DFT results

Compound  Space group  System  Functional  Remark  Result
Bi₃Sb₃Se₂Te₇  P3m1  tellurium-site sulfur (site 7 of 7), substituted fraction x = 1/21  DFT-LDA  -  computed occupied-unoccupied gap 0.039 eV
In₃GaAs₄  Pmm2  -  r2SCAN meta-GGA  -  computed occupied-unoccupied gap 0.170 eV
LiBaOH  P4/nmm  neutral barium monovacancy, 32-site supercell  DSH  -  computed occupied-unoccupied gap 0.597 eV; maximum site-projected spin moment 0.489 μB
HgGeSb2  I-42d  B substituting for Ge, 12.5% B  HSE06 hybrid DFT  -  computed occupied-unoccupied gap 0.000 eV
InAl4P2As3  I-4m2  neutral Al-on-As antisite (next to 4 Al), 30-atom cell  DD-r²SCANH  -  computed occupied-unoccupied gap 0.601 eV; total spin magnetic moment of the cell 2 μB; maximum site-projected spin moment 0.378 μB
CdCoC₂O₆  R3̄  -  r2SCAN meta-GGA  -  computed occupied-unoccupied gap 1.577 eV
TiPdSi  Pnma  palladium-site indium, substituted fraction x = 1/16  DFT-LDA  -  computed occupied-unoccupied gap 0.000 eV
GeSb2Te4  R3m  Mo substituting for Ge, 1 in 4  DFT-LDA  doubtful: the moment doesn't fit the electron count, so bands are partly filled on this k-mesh  computed occupied-unoccupied gap 0.000 eV
ZrSnS₄  P1  tin-site bismuth (site 1 of 2), substituted fraction x = 1/4  rev-vdW-DF2  -  computed occupied-unoccupied gap 0.000 eV
Mg2Co3CuO8  R3m  -  r²SCAN0  -  computed occupied-unoccupied gap 2.273 eV; maximum site-projected spin moment 0.912 μB
In₃NPAs  Cm  neutral indium monovacancy (next to 2 N), 36-site supercell  DFT-LDA  -  computed occupied-unoccupied gap 0.000 eV
CaMo₆Te₆  P6̄  neutral native molybdenum interstitial, 26-site supercell  HSE06 hybrid DFT  doubtful: the moment doesn't fit the electron count, so bands are partly filled on this k-mesh  computed occupied-unoccupied gap 0.000 eV; total spin magnetic moment of the cell 3.75 μB; maximum site-projected spin moment 3.642 μB
GaAl6Sb7  R3m  neutral Sb vacancy (site 6 of 7), 42-atom cell  HSE06 hybrid DFT  -  computed occupied-unoccupied gap 0.000 eV
K₂Cu₃Se₄O₁₂  P1̄  oxygen-site chlorine (site 5 of 6), substituted fraction x = 1/24  HISS  -  computed occupied-unoccupied gap 1.121 eV; total spin magnetic moment of the cell 5 μB; maximum site-projected spin moment 0.822 μB
H₂CuSe₂O₆  P2₁/c  copper-site chromium, substituted fraction x = 1/4  LC-ωPBE  not the ground state  computed occupied-unoccupied gap 4.897 eV; total spin magnetic moment of the cell 5 μB; maximum site-projected spin moment 2.590 μB
HfSn₃S₂Se₆  Pm  sulfur-site tellurium (next to 3 Sn), substituted fraction x = 1/8  SOGGA  -  computed occupied-unoccupied gap 0.000 eV
Cu₂CdGeS₂Te₂  C2  tellurium-site iodine, substituted fraction x = 1/8  vdW-DF3-opt2  -  computed occupied-unoccupied gap 0.000 eV
Cd6HgTe7  R3m  neutral Te-on-Cd antisite (site 5 of 6), 42-atom cell  DFT-LDA  -  computed occupied-unoccupied gap 0.000 eV
YScN₂  Cmmm  nitrogen-site carbon (site 4 of 4), substituted fraction x = 1/24  HSE06 hybrid DFT  -  computed occupied-unoccupied gap 0.000 eV
K2RuF2Cl4  C2/m  Rb substituting for K, 1 in 8  HSE12  -  computed occupied-unoccupied gap 2.861 eV; total spin magnetic moment of the cell 8 μB; maximum site-projected spin moment 1.372 μB
tetragonal palladium sulfide  -  sulfur-site chlorine, substituted fraction x = 1/16  r²SCAN+D3(BJ)-ATM  -  computed occupied-unoccupied gap 0.000 eV
Hg₃SSeTe  Imm2  -  mBEEF  -  computed occupied-unoccupied gap 0.000 eV
SrCaCu₂F₈  I4̄  copper-site indium (site 2 of 2), substituted fraction x = 1/8  DD-r²SCANH  -  computed occupied-unoccupied gap 4.527 eV; total spin magnetic moment of the cell 6 μB; maximum site-projected spin moment 0.888 μB
Sn₂Ge₅Si  P3m1  -  DFT-LDA  -  computed occupied-unoccupied gap 0.000 eV
HfZrSe₃Te  Pm  neutral native hafnium interstitial, 24-site supercell  HSE06+D3(BJ)  -  computed occupied-unoccupied gap 0.000 eV
Bi4Ta2O11  P-1  Ge substituting for Bi (site 3 of 4), 1 in 8  r2SCAN meta-GGA  -  computed occupied-unoccupied gap 1.322 eV
PbSnS₂  C2/m  neutral tin monovacancy (site 3 of 3), 48-site supercell  optB88-vdW  doubtful: the cells may differ in a second way, such as a distortion that only some of them made, so their differences needn't come from the stated change  computed occupied-unoccupied gap 0.000 eV
ε-iron monosilicide  P2₁3  silicon-site molybdenum, substituted fraction x = 1/16  DFT-LDA  doubtful: the moment doesn't fit the electron count, so bands are partly filled on this k-mesh  computed occupied-unoccupied gap 0.000 eV
LiBa₂GaS₄  P2₁/m  sulfur-site bromine (site 1 of 3), substituted fraction x = 1/16  DD-PBE0  -  computed occupied-unoccupied gap 1.641 eV; total spin magnetic moment of the cell 1 μB; maximum site-projected spin moment 0.283 μB
orthorhombic perovskite cadmium metastannate  -  tin-site vanadium, substituted fraction x = 1/8  HSE06 hybrid DFT  -  computed occupied-unoccupied gap 2.158 eV; total spin magnetic moment of the cell 1 μB; maximum site-projected spin moment 0.866 μB
CsCl-type BeTi  -  neutral beryllium monovacancy, 64-site supercell  r2SCAN meta-GGA  -  computed occupied-unoccupied gap 0.000 eV
Ag₂HgSnS₂Te₂  C2  sulfur-site iodine, substituted fraction x = 1/8  DFT (PBEsol)  -  computed occupied-unoccupied gap 0.000 eV